Simulation summary

With CHGNet 0.3.0 (machine-learned potential), we obtain for PbTe (P63/mmc) (-1.5% biaxial strain in the (0001) plane) a lowest zone-centre optic mode frequency (negative when imaginary) of 15.54 1/cm.
Calculations on Al2B4N5Sb (P3m1, #156) with optB88-vdW (remark: doubtful: the k-mesh, or the interpolation on it, may be too coarse) yield a DOS near E_F (about ±0.4 eV) of 0.129 states/eV per atom.
Calculations on CuAu-I Ga0.5Al0.5As with DFT-LDA yield an atomic volume of 22.3 Å³ per atom.
Calculations on a free-standing 2D crystal of GaSbTe3 with GGA-PBEsol yield an average nearest-neighbor distance ⟨d_NN⟩ of 2.846 angstrom, a thickness d from the bottommost to the topmost atom of 7.215 angstrom, a lattice parameter along the a axis of 4.009 angstrom, a lattice parameter b of 7.138 angstrom and an average of the 6 shortest interatomic distances from the Ga site of 2.876 angstrom.
With GGA-PBE, we obtain for ordered Ga0.6Al0.4N (I-4m2, #119) (+1% uniaxial strain along [001]) a reciprocal of the direction-averaged inverse hole effective mass of 0.499 m_0, an E_strained − E_unstrained of 0.571 meV atom⁻¹ and an applied uniaxial stress (σ > 0 for tension) of 1.693 GPa.
Calculations on GaAlP2 (R3m) (+3% uniaxial strain along [1-100], other dimensions held) with GGA-PBE yield a reciprocal of the direction-averaged inverse hole effective mass of 0.255 m_0, an E_strained − E_unstrained of 8.470 meV atom⁻¹ and an applied uniaxial stress (σ > 0 for tension) of 4.344 GPa.
Calculations on gallium arsenide (GaAs) with MS2 yield a bulk modulus of 74 GPa. Measurements on it find a bulk modulus of 74.66 GPa (298 K, isothermal).
With SCAN, we obtain for ordered Mg0.5Zn0.5Te (P3m1, #156) (remark: doubtful: it includes the strain energy of another functional's geometry) an E_form of -0.71 eV atom⁻¹.
With GGA-PBEsol, we obtain for Pb2SnTiO6 (Pmm2) a reciprocal of the direction-averaged inverse hole effective mass of 0.556 m_0.
With GGA-PBE, we obtain for calcium lead hafnium oxide (CaPbHf2O6) (P4/mmm, #123) a lowest zone-centre optic mode frequency (negative when imaginary) of -142.2 1/cm.
Calculations on hafnium vanadium nitride (HfVN2) (P4/mmm, #123) with GGA-PBE (remark: not the ground state) yield a lattice parameter along the a axis of 3.101 angstrom, a cell parameter along the c axis of 4.393 angstrom, a mass per unit volume of 10.12 g/cm³, an average nearest-neighbor distance ⟨d_NN⟩ of 2.193 angstrom, a shortest V–neighbor distance in the first coordination shell of 2.193 angstrom and a longest center-to-vertex distance in the V coordination polyhedron of 2.196 angstrom.
Calculations on niobium oxide (Nb2O5) (Cmmm, #65) (+2.4% uniaxial strain along [100]) with GGA-PBEsol (remark: doubtful: it includes the strain energy of another functional's geometry) yield an E_strained − E_unstrained of 8.377 meV atom⁻¹.